Computed values

crystal, system, method, remark, result
pristine W(110), "reaction MoOF4 → MoOF3* + F* at a full inhibitor layer of butanethiol (bound by BuSH → C4H9S* + ½ H2; 6.1 per nm²), A = 1.48 nm², P = 10 Pa", transition-state theory on optB88-vdW//r²SCAN+rVV10, "not checked against measurements; from a constrained structure, not a true saddle; the adsorbed precursor is ionized, so this holds only at about one per cell; the top may be a constrained point on the way into the layer; with estimated vibrations", Arrhenius activation energy of the surface reaction starting from the adsorbed state at 400 °C 1.99 eV; log10(k/s⁻¹) from the adsorbed state at 400 °C -2.8
a-SiO₂ slab with 4.1 surface OH per nm², "reaction O-H* + Ru(EtCp)2 → O-Ru(EtCp)* + EtCpH (Ru(EtCp)2 = bis(ethylcyclopentadienyl)ruthenium) at a full inhibitor layer of trimethoxy(propyl)silane (bound by Si(nPr)(OMe)3 + H* → SiC5H13O2* + CH4O; 2.8 per nm²), less one molecule per cell,, A = 1.45 nm², P = 10 Pa", transition-state theory on rev-vdW-DF2//r²SCAN+rVV10, not checked against measurements; one patch of a glass that a learned potential made; the slab has a lower form; with estimated vibrations, "log10 of the net turnover frequency in s⁻¹ at 150 °C, neglecting competing reactions -23.5"
pristine Ru(0001), "reaction [C4H9S]* + AlEt3 → Et* + [C4H9S]AlEt2 (AlEt3 = triethylaluminium) at a full inhibitor layer of butanethiol (bound by BuSH → C4H9S* + ½ H2; 5.7 per nm²), A = 1.57 nm², P = 10 Pa", transition-state theory on rev-vdW-DF2//r²SCAN+rVV10, "not checked against measurements; from a constrained structure, not a true saddle; with estimated vibrations", Arrhenius activation energy of the surface reaction starting from the adsorbed state at 250 °C 3.48 eV; log10(k/s⁻¹) from the adsorbed state at 250 °C -22.8; log10 of the fraction of impinging molecules that react at 250 °C -36.8
a-HfO₂ slab with 6.7 surface OH per nm², "GaCl3 adsorbed, A = 1.19 nm², P = 10 Pa", transition-state theory on r²SCAN+rVV10, not checked against measurements; includes a surface proton's move; one patch of a glass that a learned potential made, "log10(equilibrium coverage) of the molecularly adsorbed species at 250 °C, as a fraction of sites and with reactions neglected 0.0"